Computed values

atomic H adsorbed on Mo(110) precovered with 7.1 NH per nm², 1.12 nm² cell by rev-vdW-DF2 (remark: the layer has a lower arrangement that the search missed; the search may have missed a lower arrangement of the layer) => shortest interfacial H–Mo bond, adsorbate H to surface Mo 1.93 Å